PBE+D3(BJ) run on MoReS3Se in P3m1, +1% biaxial strain in the (0001) plane finished: a-axis length = 3.167 Å, length of lattice vector c = 12.25 Å, density = 7.141 g/cc, average nearest-neighbor distance = 2.420 Å, shortest Mo–neighbor distance in the first coordination shell = 2.404 Å, d_max from Mo to its first coordination shell = 2.407 Å
DFT (r2SCAN) run on Ge5S2Se3 in #12 finished: a-axis length = 12.97 Å, b = 3.911 Å, length of lattice vector c = 9.563 Å, density = 5.225 g/cc, average nearest-neighbor distance = 2.724 Å, conventional unit-cell parameter β = 119.5 degrees
DFT-PBE run on YHf2V in Pmm2 finished: a-axis length = 3.324 Å, b = 4.906 Å, length of lattice vector c = 5.498 Å, density = 9.202 g/cc, average nearest-neighbor distance = 3.030 Å
DFT (r2SCAN) run on HfCoNiSi2 in #67 finished: a-axis length = 5.242 Å, b = 9.627 Å, length of lattice vector c = 5.216 Å, density = 8.890 g/cc, average nearest-neighbor distance = 2.350 Å